First-principles data

We ran r2SCAN meta-GGA on O-vacancy defect in low-density a-InGaZnO<sub>4</sub> (4.75 g cm⁻³) (number of atoms: 168, sample index: 5, Fermi level: CBM, reference: ½O<sub>2</sub>) (remark: a learned potential made the glass; not checked against measurements) and found that its formation energy at the most stable site (charge +2) is 2.88 eV and its formation energy at the most stable site (charge 0) is 2.74 eV.